DFT results

orthorhombic ScAlN₂(110) [wurtzite (10-10)]/cubic InAs(110); r2SCAN+rVV10; work of separation 0.83 J/m²; shortest distance across 1.98 Å; interface dipole -1.95 eV